Calculated properties

Compound	Space group	System	Functional	Result	experimental value
Mg2GeZnO4	P4mm	-	PBE	density 4.362 g/cm³; mean distance to the nearest neighbour 2.102 Å; lattice constant a 3.015 Å; lattice constant c 10.50 Å; mean distance from the Ge site to its 6 nearest neighbours 2.361 Å	-
Ni3Pd	P-6m2	-	PBEsol	density 10.04 g/cm³; mean distance to the nearest neighbour 2.463 Å; lattice constant a 2.570 Å; lattice constant c 8.168 Å; mean distance from the Ni site to its 12 nearest neighbours 2.531 Å	-
GeSe2	P-3m1	-	rVV10	density 5.414 g/cm³; mean distance to the nearest neighbour 2.635 Å; lattice constant a 3.711 Å; lattice constant c 5.931 Å; shortest distance from Ge to another atom 2.635 Å	GeSe2 (layered, α-GeS2 type, P21/c): density = 4.39 g/cm³
spinel CdIn2Se4	-	-	PBEsol	density 5.923 g/cm³; mean distance to the nearest neighbour 2.674 Å; lattice constant a 11.38 Å; mean distance from the In site to its 6 nearest neighbours 2.746 Å	CdIn2Se4 (tetragonal pseudocubic, P-42m): density = 5.54 g/cm³
W2Ru	P-3m1	-	PBE	density 16.69 g/cm³; mean distance to the nearest neighbour 2.696 Å; lattice constant a 4.423 Å; lattice constant c 2.753 Å; mean distance from the Ru site to its 8 nearest neighbours 2.738 Å	-
W3ReS8	P-6m2	-	PBE+D3(BJ)	density 7.972 g/cm³; mean distance to the nearest neighbour 2.404 Å; lattice constant a 3.150 Å; lattice constant c 24.10 Å; mean distance from the Re site to its 6 nearest neighbours 2.395 Å	-
C15 TaV2	-	-0.75% [001] uniaxial strain	PBE	density 10.33 g/cm³; mean distance to the nearest neighbour 2.661 Å; shortest distance from Ta to its first shell of neighbours 2.944 Å; longest distance from Ta to its first shell of neighbours 3.091 Å; mean transverse strain 0.301 %	-
Au2InScF6	Fm-3m	-	PBEsol	density 7.584 g/cm³; mean distance to the nearest neighbour 2.234 Å; lattice constant a 8.362 Å; mean distance from the Au site to its 12 nearest neighbours 2.957 Å	-
NaBiO3	C2/m	-	r²SCAN	density 6.193 g/cm³; mean distance to the nearest neighbour 2.162 Å; lattice constant a 5.442 Å; lattice constant b 10.05 Å; lattice constant c 5.640 Å; β of the conventional cell 103.4 °	NaBiO3 (R-3): density = 6.5 g/cm³ (given as relative density)
CsAlS2	Fd-3m	-	PBEsol	density 2.877 g/cm³; mean distance to the nearest neighbour 2.690 Å; lattice constant a 10.11 Å; mean distance from the S site to its 2 nearest neighbours 2.189 Å	-
InAlN2	Cm	Cm ordering, 54% unlike pairs	PBEsol	density 5.496 g/cm³; mean distance to the nearest neighbour 1.956 Å; lattice constant a 10.74 Å; lattice constant b 6.629 Å; lattice constant c 7.859 Å; β of the conventional cell 132.8 °	-
MgZnSe2	P3m1	-	PBE	density 4.069 g/cm³; mean distance to the nearest neighbour 2.521 Å; lattice constant a 4.144 Å; lattice constant c 13.59 Å; mean distance from the Se site to its 4 nearest neighbours 2.542 Å	-